Calculated properties

r²SCAN+rVV10 predicts that the reaction SiH2Cl* → SiHCl* + H* (decomposition of an adsorbed fragment; the group's H moves to a surface Si atom that is two bonds from its site, and its Si atom bonds to a surface Si atom that is bonded to its site) at two neighbouring rebonded atoms at a step's foot (Si-SiH2Cl and Si-Cl) on stepped Si(001)-(2×1) (rebonded SB steps, otherwise clean) (4.73 nm² slab cell) (remark: a bare dimer is flat rather than buckled in some state; the steps were kept buckled, though a level form with spins is lower in some methods) has a product-state bond length of the newly formed H–Si bond of 1.49 Å and a r(Si-Si), bond formed, in the product geometry of 2.34 Å. r²SCAN+rVV10 predicts that the reaction SiH2Cl* → SiHCl* + H* (decomposition of an adsorbed fragment; the group's H moves to a surface Si atom that is three or more bonds from its site, and its Si atom bonds to a surface Si atom that is two bonds from its site) at the two atoms of one dimer (Si-SiH2Cl and Ge-Cl) on otherwise unpassivated Si(001)-(2×1) (2.36 nm² slab cell) (remark: a bare dimer is flat rather than buckled in some state) has a product-state bond length of the newly formed H–Si bond of 1.49 Å and a r(Si-Si), bond formed, in the product geometry of 2.42 Å. r²SCAN+rVV10 predicts that the reaction PH2* → PH* + H* (decomposition of an adsorbed fragment; the group's H moves to a surface Si atom that is two bonds from its site) at two neighbouring atoms of a step's edge (Si-PH2 and bare Si) on otherwise H-covered 4H-SiC(000-1) with bilayer steps (2.62 nm² cell) has a product-state bond length of the newly formed H–Si bond of 1.50 Å.